Simulation summary

According to transition-state theory on rev-vdW-DF2//r²SCAN+rVV10 (no better than guessing on published processes), the initial uptake of (cyclopentadienyl)tris(dimethylamido)hafnium with no inhibitor on TiN(111), with a full layer of NH in the places of the next N versus amorphous SiO2 with 4.1 OH per nm² (partial pressure of the precursor: 10 Pa) (remark: this method missed its lab check on sticking probabilities; first steps on ideal surfaces, not a film's selectivity; one patch of a glass that a learned potential made; the slab has a lower form; this approach missed its lab check on selectivity; uptake on NH-covered TiN may be too high) has a log10 of the adsorption rate ratio NH-covered TiN/SiO2 at 150 °C of -22.4, a log10 of the adsorption rate ratio NH-covered TiN/SiO2 at 250 °C of -19.9 and a log10 of the adsorption rate ratio NH-covered TiN/SiO2 at 350 °C of -18.2.